At the DFT-r2SCAN level, a (111)-oriented surface of B2 ZnAu (Pm-3m) (terminated by Zn over Au and, on the other side, terminated by Au over Zn) shows an average surface formation energy of 0.95 J m⁻² and an average of the principal surface stresses (mean of both faces, tension positive) of 0.5 N/m.